DFT results

Formula & Method & Remark & Formation energy per atom (ΔE$_{f}$) [eV atom⁻¹] \\
\hline
melt-quenched amorphous Ge$_{32}$Si$_{14}$As$_{11}$Se$_{43}$ & r2SCAN+D3 & a learned potential made the glass & -0.127 \\
melt-quenched amorphous Ge$_{6}$Si$_{10}$S$_{84}$ & r2SCAN+D3 & a learned potential made the glass & -0.201 \\
melt-quenched amorphous Ga$_{9}$Ge$_{13}$Te$_{78}$ & r2SCAN+D3 & a learned potential made the glass & -0.008 \\
melt-quenched amorphous 52.8Al$_{2}$O$_{3}$·37.4SiO$_{2}$·9.8La$_{2}$O$_{3}$ & r2SCAN & a learned potential made the glass & -3.163 \\
melt-quenched amorphous Ga$_{13}$Ge$_{22}$Si$_{9}$Se$_{56}$ & r2SCAN+D3 & a learned potential made the glass & -0.329 \\
melt-quenched amorphous Ge$_{12}$As$_{29}$Se$_{20.1}$S$_{38.9}$ & r2SCAN+D3 & a learned potential made the glass & -0.126 \\
melt-quenched amorphous Ge$_{20}$Sb$_{11}$Te$_{35.9}$Se$_{33.1}$ & r2SCAN+D3 & a learned potential made the glass & -0.073 \\